DFT results

| Formula | Space group | Functional | Remark | Result |
|---|---|---|---|---|
| HfMn2Hg3 | P4/mmm | MACE-MPA-0 (machine-learned potential) | - | Hill-averaged shear modulus G_H 29.47 GPa; polycrystalline Young's modulus (Hill) 79.86 GPa; ω_max(Γ) of the simulation cell 164.2 cm^-1; VRH Poisson's ratio 0.355; longitudinal sound velocity v_l (polycrystalline) 3.192 km/s; S-wave velocity of the polycrystalline material 1.513 km/s |
| CrHf₈ | I4/mmm, no. 139 | GGA-PBEsol | without LO-TO splitting | maximum zone-center phonon frequency (no LO-TO splitting) 188 cm^-1 |
| Sn₂RbCsO₃ | R3̄m, no. 166 | rSCAN | doubtful: it includes the strain energy of another functional's geometry | ΔH_f -1.56 eV/atom |
| Mo₂V₅Ti | I4/mmm, no. 139 | optB88-vdW | - | calculated E_g 0.00 eV |